* Ba$_{3}$O$_{2}$Se [No. 164]: WC calculated smallest direct gap 1.639 eV
* HgZn$_{2}$Cd$_{2}$MgO$_{6}$ [No. 8]: DFT (PBEsol) (remark: doubtful: the gap is so narrow that the bands may be crossed or inverted) calculated smallest direct gap 0.024 eV
* Al$_{3}$InAs$_{4}$ [No. 38]: GW (G₀W₀@PBE) calculated smallest direct gap 1.840 eV
* Ge4OS3 [Pm], -2.4% uniaxial strain along [010]: DFT (LDA) calculated smallest direct gap 1.447 eV
* AlInCu$_{2}$O$_{4}$ [No. 164]: hybrid DFT (HSE06) calculated smallest direct gap 3.172 eV
* CuAu-ordered GaAlN$_{2}$ [No. 115], +1% equibiaxial strain in (001): HSE06@PBE calculated smallest direct gap 4.124 eV
* Sc3AlN4 [Cm], on the lattice of Ga3AlN4: DFT (LDA) calculated smallest direct gap 3.114 eV
* WSe$_{3}$ [No. 130]: hybrid DFT (HSE06) calculated smallest direct gap 1.080 eV